Calculated properties

- hydrogen interstitial (H_i) in the vicinity of the monolayer WSe2/a-Al2O3 interface, 3.3 Å into the amorphous Al2O3 from interface 2, bonded to 1 O at charge +1, bonded to 2 Al at charge -1: TASK (remark: one site in one model; shallow levels aren't counted; includes a wider rearrangement of the stack) ground-state charge for an electron chemical potential at the VBM of monolayer WSe2 1 e, stable defect charge at E_C − E_F = 0 in 1L WSe2 -1 e